| Formula | Symmetry | Functional | Remark | Result |
|---|---|---|---|---|
| MnNiTl2O6 | R-3 | r2SCAN+U | - | maximum local magnetic moment 2.76 μB; μ_0M 0.53 T; min(E_non-FM) − E_FM 19 meV per magnetic atom |
| CoCs2O3 | Cmcm | r2SCAN+U | - | maximum local magnetic moment 2.84 μB; μ_0M 0.00 T; min(E_non-FM) − E_FM -296 meV per magnetic atom |
| CuZrHf | Fmmm | r2SCAN meta-GGA | the magnetic order is undecided | maximum local magnetic moment 0.07 μB; μ_0M 0.03 T; abs((N_↑ − N_↓)/(N_↑ + N_↓)) at E_F 3 %; min(E_non-FM) − E_FM 1.5 meV per magnetic atom |
| Ti2TlO4 | Immm | r2SCAN+rVV10 | the magnetic order is undecided | maximum local magnetic moment 0.16 μB; μ_0M 0.00 T; abs((N_↑ − N_↓)/(N_↑ + N_↓)) at E_F 0.0 %; min(E_non-FM) − E_FM -0.3 meV per magnetic atom |